DFT results

compound, case, method, remark, result
amorphous SiOCN with 11% H (modelled as Si40O40N18C10H14), "reaction Si-N + HF → Si-F + H-N of one molecule with one Si-N bond, at one 1.73 Å bond picked for a low transition state, with the attacked Si bonded to 2 O, 1 N and 1 C, and the leaving N to 3 Si at angles of 107° and 135° to the bond", PBE0-D3(BJ) on r2SCAN+rVV10 geometries, the same calculation in r2SCAN+rVV10 missed its lab check on reaction energies; the glass is a bond-switching model; the attacked bond doesn't fully break, reaction energy relative to the gas-phase molecule and the pristine glass (negative = exothermic) -0.12 eV
dissociation of adsorbed SiCl2I into adsorbed SiCl2 and adsorbed I on the Si-terminated (021) surface of C49-TiSi2 (indexed with a < c < b), -, RPBE//rev-vdW-DF2, not checked against measurements; the surface itself rearranges; a bond is so stretched that an adsorbate may be little more than its pieces, "surface reaction energy ΔE, each adsorbate in its own cell -1.01 eV"
Si0.5Ge0.5(100)(2×1) with one H per dimer atom, "etch step (*Ge)2GeH2 + H(g) → (*Ge)GeH3 + *Ge• (H• breaking the Ge-Ge back bond; once the site has reacted with 1 H2), lateral cell area of 1.22 nm²", HSE06-D3(BJ)//r2SCAN+rVV10 with a ωB97M-V cluster correction, not checked against measurements; one random arrangement of the alloy, reaction energy relative to the separated reactants -1.12 eV
"Ru (0001), bare", "reaction Ru(chd)(CO)3 → C9H7O3Ru* + H* (by C-H scission; Ru(chd)(CO)3 = tricarbonyl(1,3-cyclohexadiene)ruthenium) at a full inhibitor layer of butanal (bound by butanal → C4H7O* + ½ H2; 3.8 per nm²), lateral cell area: 1.57 nm²", rev-vdW-DF2//r2SCAN+rVV10, "not checked against measurements; a product has no bond to the surface, and might desorb; the inhibitors move aside, over an unknown barrier", "reaction energy before product desorption, relative to the separated reactants 0.43 eV"
bare Rh(111) facet, "reaction Cl* + H* → HCl (ligand's removal by adsorbed hydrogen; following HCl → Cl* + H*), 0.99 nm² slab cell", r2SCAN+rVV10, not checked against measurements; r2SCAN+rVV10's magnetism here may be an artefact, ΔE to the non-interacting products (reaction energy) 2.12 eV; reaction energy with products still adsorbed 1.69 eV; energy of desorption of the gaseous product 0.43 eV
the reaction Mo(CH2CHCHCH2)2* → Mo(CH2CHCHCH2)(CH2CHCCH2)* + H* on Mo(110), -, rev-vdW-DF2, this method puts whole depositions too far uphill, "surface reaction energy ΔE, each adsorbate in its own cell -0.32 eV"
P-doped amorphous SiO2 (PSG) with eight Si atoms for every P atom (simulation cell Si32P4O74), "reaction Si-O + HF → Si-F + H-O of one molecule with one Si-O bond, mean of representative bonds, n = 3", r2SCAN+rVV10, this method missed its lab check on reaction energies; the glass is a bond-switching model, reaction energy relative to the gas-phase molecule and the pristine glass (negative = exothermic) -0.05 eV
non-crystalline Si3N4 with 4.3 surface NH2 and 4.3 surface NH per square nanometer, "reaction N-H* + Ru(EtCp)2 → N-Ru(EtCp)* + EtCpH (Ru(EtCp)2 = bis(ethylcyclopentadienyl)ruthenium) at a full inhibitor layer of pivalic acid (bound by tBuCOOH + NH2* → C5H9O2* + NH3; 3.4 per nm²), less one molecule per cell,, lateral cell area: 1.16 nm²", optB88-vdW//r2SCAN+rVV10, not checked against measurements; its edge-sharing tetrahedra may be unusually reactive; one patch of a glass that a learned potential made; the slab has a lower form, "reaction energy before product desorption, relative to the separated reactants 2.38 eV; ΔE, separated reactants → separated products 2.00 eV"
otherwise clean Si(001)-(2×1) surface, "reaction GeH2* → GeH* + H* (decomposition of an adsorbed fragment; the group's H moves to a surface Si atom that is bonded to its site) bridging neighbouring atoms of two dimers in one row (Si and Si), 2.36 nm² slab cell", RPBE//r2SCAN+rVV10, "not checked against measurements; a state with two lone dangling bonds may have a lower, spin-polarized form", ΔE_rxn -0.26 eV
reaction Ti(N(CH3)2)2(C2H5)Cl* → Ti(N(CH3)2)2Cl* + C2H5* on Al-terminated Al3Ti(110), -, rev-vdW-DF2, this method puts whole depositions too far uphill, "surface reaction energy ΔE, each adsorbate in its own cell -0.20 eV"
otherwise clean (10-10)-oriented Al0.5Ga0.5N surface, "reaction H* + H* → H2(g) (recombinative desorption) at two bonded surface atoms (Ga-H and N-H), 1.27 nm² slab cell", r2SCAN+rVV10, not checked against measurements; one random arrangement of the alloy, ΔE to the non-interacting products (reaction energy) 1.91 eV; reaction energy with products still adsorbed 1.74 eV; energy of desorption of the gaseous product 0.18 eV
SiN(CH3)2* + H* → HN(CH3)2* + Si* on the silicon-terminated (111) surface of NiSi2, -, optB88-vdW//rev-vdW-DF2, not checked against measurements, "surface reaction energy ΔE, each adsorbate in its own cell 0.04 eV"